{"compound": "Nb5W", "space_group": "Cmmm, #65", "method": "B3LYP", "theoretical density [g cm⁻³]": 10.01}
{"compound": "K2Na3Au5H15", "space_group": "I4/mmm, #139", "method": "an independent-particle absorption spectrum (r2SCAN, shifted to HSE06's gap)", "electronic contribution to the relative permittivity at the independent-particle level": 10.03, "long-wavelength birefringence in the independent-particle approximation": 1.018, "long-wavelength refractive index (IPA)": 3.17, "spread in the absorption edge across light polarizations [eV]": 0.86, "calculated blueshift of the optical absorption onset from the electronic band gap [eV]": 0.07}
{"compound": "CsNa(N3)2", "space_group": "R-3m", "method": "r2SCAN meta-GGA", "volume [Å3/atom]": 19.9}
{"compound": "Li5Hg2Bi5", "space_group": "P4/mmm, #123", "method": "r2SCAN+rVV10", "theoretical density [g cm⁻³]": 8.70, "decomposition energy (negative if stable) [meV per atom]": 23, "E_coh [eV per atom]": 2.19, "total density of states (TDOS) at E_F [per eV per atom]": 0.25}
{"compound": "HfNbP", "space_group": "Pnma, #62", "system": "NM calculation", "method": "r2SCAN meta-GGA", "volume [Å3/atom]": 16.7}
{"compound": "Li3BiO4", "space_group": "P42/mnm, #136", "method": "r2SCAN meta-GGA", "largest principal effective mass of holes [m₀]": 4.56, "energy separation between the highest and second-highest valence bands at the VBM k-point [eV]": 0.11, "minimum energy separation to the next conduction band for states near the CBM [eV]": 0.48, "smallest separation ΔE_min to the next band for near-edge hole states [eV]": 0.00, "splitting between the spin-up and spin-down conduction band minima [eV]": 0.00, "magnitude of the exchange splitting of the valence band edge [eV]": 0.00}
{"compound": "RbTlI4", "space_group": "I4mm, #107", "method": "r2SCAN meta-GGA", "optical permittivity ε_opt": 5.08, "wavenumber of the lowest optical phonon at the Γ point [cm⁻¹]": 17, "highest optical phonon frequency for q → 0 including the nonanalytic term [cm⁻¹]": 160}
{"compound": "bismuth sulfoiodide", "space_group": "P3m1, #156", "method": "r2SCAN+rVV10", "magnetic moment per atom [μB/atom]": 0.00}